Simulation summary

## HfO2 (space group Pca21), La on Hf's site next to a vacancy of O, charge 0, spin 1/2, on the O site with 3 Hf at a mean 2.10 Å, about C1 symmetry, nucleus: O with 3 Hf at 2.03 to 2.24 Å, 4.01 Å from the atom with the most spin
DD-PBE0 on HSE06 geometries results
remark: the electron may be partly the host's own
isotropic ¹⁷O hyperfine constant A_iso: -7.40 MHz
¹⁷O anisotropic HFCC A_aniso (A∥ = A_iso + 2A_aniso): -1.96 MHz
¹⁷O NQCC: 1.77 MHz
spin-up minus spin-down electron count in the atom's Voronoi cell: 0.035 electrons

## α-alumina (space group R-3c, no. 167), Zn-Zn pair (Zn_Al–Zn_Al), charge 0, spin 1, about Ci symmetry, nucleus: O with 4 Al at 1.87 to 2.01 Å, 2.59 Å from the atom with the most spin, mean of 2 alike
HSE06 results
remark: HSE06, which gave the structure, may spread the hole too far
isotropic ¹⁷O hyperfine constant A_iso: -4.94 MHz
¹⁷O anisotropic HFCC A_aniso (A∥ = A_iso + 2A_aniso): -6.35 MHz
¹⁷O NQCC: 1.26 MHz
EFG asymmetry parameter η: 0.83
spin-up minus spin-down electron count in the atom's Voronoi cell: 0.071 electrons
PAW-sphere s spin population of the atom: 0.002 electrons